Calculated properties

compound & symmetry & system & theory & remark & result \\
\hline
ordered Hf$_{1.5}$Zr$_{0.5}$CTe & No. 156 & $\mathrm{V_{Zr}}$ (q = 0), 32-atom cell & DFT (r2SCAN) & - & N(E) within ~0.4 eV of E$_F$ 0.263 states/eV per atom \\
Y$_2$BiO$_2$ & No. 139 & - & AM05 & - & N(E) within ~0.4 eV of E$_F$ 0.126 states/eV per atom \\
HgAsP & No. 156 & (11$\bar{2}$0) surface, 5.2 Å film & DFT (PBEsol) & - & electron affinity 3.83 eV \\
WMn$_2$ & No. 194 & $\mathrm{Mo_{Mn}}$ (site 1 of 2), 1 in 24 & BLYP & - & N(E) within ~0.4 eV of E$_F$ 1.287 states/eV per atom \\
HfSeH$_2$ & No. 160 & $\mathrm{V_{Hf}}$ (q = 0), 32-atom cell & DFT (r2SCAN) & - & computed energy gap between occupied and unoccupied states 0.000 eV \\
Y3CuSiS7 & P63 & Cl substituting for S (site 1 of 3), 1 in 28 & r²SCAN+SOC & doubtful: it includes the strain energy of another functional's geometry & substitutional energy 1.29 eV \\
Co$_3$Ni$_5$ & No. 25 & $\mathrm{Co_{Ni}}$ (q = 0) (site 4 of 5), 32-atom cell, Co-rich & DFT (r2SCAN) & - & E$_{form}$ -0.13 eV \\
LiNbO3-type MgTiO3 & R3c & (11-20) surface, 5.1 Å film & hybrid DFT (HSE06) & - & average nearest-neighbor distance ⟨d$_{NN}$⟩ 1.844 angstrom; height difference between the highest and lowest nuclei in the film 4.229 angstrom; minimum atomic pair distance r$_{min}$ 1.715 angstrom \\
CsAsF$_4$ & No. 5 & - & HSEsol+SOC & - & average electron effective mass 1.27 m_e \\
HfMoSi & No. 157 & $\mathrm{Ta_{Mo}}$, 1 in 9 & DFT (r2SCAN) & - & substitutional energy 0.11 eV \\
HfCoSi & No. 62 & (010) surface, 5.7 Å film & DFT (PBEsol) & - & N(E) within ~0.2 eV of E$_F$ 0.649 states/eV per atom \\
TaMo2CN2 & P-6m2 & (11-20) surface, 4.3 Å film & optB88-vdW & - & N(E) within ~0.2 eV of E$_F$ 0.686 states/eV per atom \\
Mg$_2$C$_3$ & No. 12 & (100) surface, 18.6 Å film & hybrid DFT (HSE06) & - & surface energy γ 1.75 J m-2 \\
BeHfSi & P63/mmc & (11-20) surface, 3.7 Å film & DFT (PBEsol) & - & work function φ 4.36 eV \\
Cd$_3$O$_2$Cl$_2$ & No. 14 & (010) surface, 10.1 Å film & DFT (r2SCAN) & - & IP 6.37 eV \\
AgPbI$_3$ & No. 36 & atomically thin sheet, 1 layer & DFT (LDA) & - & hole effective mass (harmonic mean over directions) 1.436 m_e \\
RaCuB$_2$O$_5$ & No. 5 & - & DD-r²SCANH & doubtful & computed largest E$_g$ near the Fermi energy 5.423 eV \\
Ni$_2$AuSn$_4$ & No. 166 & (10$\bar{1}$1) surface, 7.2 Å film & DFT (PBEsol) & - & work function φ 4.35 eV \\
ordered Ag$_7$Sn$_{0.5}$Ge$_{0.5}$ & No. 38 & $\mathrm{Sn_{Ag}}$ (q = 0) (site 4 of 7), 32-atom cell & DFT (r2SCAN) & - & N(E) within ~0.4 eV of E$_F$ 0.281 states/eV per atom \\
NbNiGe & No. 62 & (010) surface, 5.6 Å film & MACE-MPA-0 (machine-learned potential) & - & surface energy γ 2.15 J m-2 \\
Mg$_2$La$_3$Ag & No. 12 & $\mathrm{Y_{La}}$ (next to 4 Ag, 6 La and 4 Mg), 1 in 12 & DFT (PBEsol) & - & N(E) within ~0.4 eV of E$_F$ 1.016 states/eV per atom \\
pyrite-type MgO$_2$ & - & $\mathrm{Na_{Mg}}$, 1 in 16 & r²SCAN+D3(BJ)-ATM & - & substitutional energy 4.42 eV \\
IrCo$_7$ & No. 225 & $\mathrm{Ir_{Co}}$ (q = 0) (next to 12 Co), 32-atom cell, Ir-rich & DFT (r2SCAN) & - & E$_{form}$ 0.14 eV \\
Cd$_2$PbGeP$_4$ & No. 82 & - & HSEsol & doubtful: it includes the strain energy of another functional's geometry & ΔE$_{mix}$ vs. I$\bar{4}$2d CdGeP$_2$ and I$\bar{4}$2d CdPbP$_2$ 4.281 meV atom⁻¹ \\